DFT results

Compound; Case; Theory; Remark; Segregation energy at the most stable site, relative to a substitutional site in bulk Ru (negative = favorable segregation) [eV]
Ga at the Σ7 symmetric tilt grain boundary with [0001] tilt axis and (21-30) boundary plane in hcp Ru; solute coverage of one atom per 0.61 nm²; PBEsol; the same calculation in r2SCAN missed its lab check; -0.96